Q: What does HSE06 + SOC give for Rb3Au3Sb2 [R-3m, no. 166]?
A: The undoped thermopower at 900 K with ∇T along a is -547 μV/K and the c-axis Seebeck coefficient αc (undoped, T = 900 K) is 403 μV/K.

Q: What does r2SCAN+rVV10 give for CdSnSbP [I212121, no. 24] (remark: may be too low, without LO-TO splitting)?
A: The high-frequency edge of the phonon DOS is 315 cm-1.

Q: What does DFT (r2SCAN) give for Sr3Te4O11 [P-1, no. 2]?
A: The mean energy of the longitudinal polar phonons is 39 meV.

Task: estimate the DFT (r2SCAN) result for Ca3RuO6 [P21/c, no. 14].
Answer: rms displacement u_rms of Ca along [100] at T = 298 K 0.090 Å, rms displacement of Ca along the b axis at 298 K 0.081 Å, r.m.s. amplitude of thermal vibration of Ca along the c-axis at T = 298 K 0.093 Å, rms displacement u_rms of Ru along [100] at T = 298 K 0.062 Å, rms displacement of Ru along the b axis at 298 K 0.059 Å and r.m.s. amplitude of thermal vibration of Ru along the c-axis at T = 298 K 0.062 Å

Q: What does DFT (r2SCAN) give for chalcopyrite MgSiP2 [I-42d]?
A: The mh* (Fröhlich model) is 0.45 m₀ and the electron effective mass in the Fröhlich model is 0.36 m₀.

Q: What does DFT (r2SCAN) give for Li4SrN2 [I41/amd, no. 141] (at a temperature of 600 K)?
A: The 50% thermal conductivity accumulation frequency is 147 cm-1 and the 90% thermal conductivity accumulation frequency is 430 cm-1.

Task: estimate the r2SCAN + SOC result for hole carriers in Ga2AlN3 [Imm2, no. 44].
Answer: thermopower at 300 K for a doping level of 1e+18 cm⁻³ 618 μV/K, thermopower at 300 K for a doping level of 1e+19 cm⁻³ 422 μV/K, thermopower at 300 K for a doping level of 1e+20 cm⁻³ 243 μV/K and thermopower at 300 K for a doping level of 1e+21 cm⁻³ 104 μV/K

Task: estimate the r2SCAN+U result for CuNiGaF6 [P-31c, no. 163] (at a temperature of 300 K).
Answer: κph 2.0 W/m·K, lattice thermal conductivity without isotope scattering 2.0 W/m·K, phonon thermal conductivity κph in grains of size 100 nm 1.9 W/m·K, lattice thermal diffusivity 0.68 mm²/s, isochoric heat capacity Cv 2.99 MJ/(m³ K) and heat-capacity-weighted anharmonic phonon linewidth as a percentage of frequency 4.6

Task: estimate the r2SCAN+rVV10 result for IO2F (iodine dioxide fluoride) [P212121, no. 19].
Answer: I phonon band center 198 cm-1, O phonon band center 408 cm-1 and F phonon band center 282 cm-1

Q: What does DFT (r2SCAN) give for ZnIr2Se4 [Fd-3m]?
A: The mean on-site force constant Φii of Zn is 76 N/m, the mean on-site force constant Φii of Ir is 306 N/m and the mean on-site force constant Φii of Se is 191 N/m.

Task: estimate the DFT (r2SCAN) result for ScInS2 [R-3m].
Answer: ΔHf -1.50 eV per atom

Task: estimate the r2SCAN+rVV10 result for Ba2SrTe3 [P-3m1, no. 164] (at a temperature of 600 K).
Answer: 50% thermal conductivity accumulation frequency at 100 nm grain size 54 cm-1 and 90% thermal conductivity accumulation frequency at 100 nm grain size 88 cm-1